Task: estimate the MS2 result for Ca4O10Sn3 (#139) (remark: doubtful: it includes the strain energy of another functional's geometry).
Answer: formation energy -2.42 eV per atom

Task: estimate the r2SCAN result for NbO8Zr3 (#25).
Answer: formation energy -3.47 eV per atom

Q: What does MACE-MPA-0+D3(BJ) (machine-learned potential) give for BaBi2O6Sr2 (#139)?
A: The formation energy is -2.21 eV per atom.

Task: estimate the HSE06+D3(BJ) result for InPTe (C2/m) (remark: doubtful: it includes the strain energy of another functional's geometry).
Answer: formation energy -0.04 eV per atom

Task: estimate the HSE06 result for Al4As5Ga (#119).
Answer: formation energy -0.61 eV per atom

Task: estimate the rSCAN result for Ag2Cu3FeSn6 (#156) (remark: doubtful: it includes the strain energy of another functional's geometry).
Answer: formation energy 0.10 eV per atom

Task: estimate the SevenNet-l3i5 (machine-learned potential) result for Ir4W (#87).
Answer: formation energy -0.25 eV per atom

Q: What does RPA@r2SCAN give for AgZnAsO4 (I-4)?
A: The formation energy is -1.30 eV per atom.

Q: What does HSE06 give for AlNi6Ga (P4/mmm) (remark: doubtful: it includes the strain energy of another functional's geometry)?
A: The formation energy is -0.40 eV per atom.

Task: estimate the BEEF-vdW result for SSe3SnTi (#6).
Answer: formation energy -0.71 eV per atom

Task: estimate the MACE-MPA-0 (machine-learned potential) result for In3AlO (Pm-3m).
Answer: formation energy -0.24 eV per atom

Task: estimate the r2SCAN result for Rb2CaPbBr6 (Fm-3m).
Answer: formation energy -1.91 eV per atom

Q: What does WC give for mercury thioindate (#82) (remark: doubtful: it includes the strain energy of another functional's geometry)?
A: The formation energy is -0.46 eV per atom.

Task: estimate the PET-OMAD-S (machine-learned potential) result for Mo3GaC2 (P63/mmc).
Answer: formation energy -0.12 eV per atom

Task: estimate the LDA result for BeCd2Se2Te (#156) (remark: doubtful: it includes the strain energy of another functional's geometry).
Answer: formation energy -0.48 eV per atom

Task: estimate the HSE06 result for Au8Fe2Nb (#12) (remark: doubtful: it includes the strain energy of another functional's geometry).
Answer: formation energy 0.00 eV per atom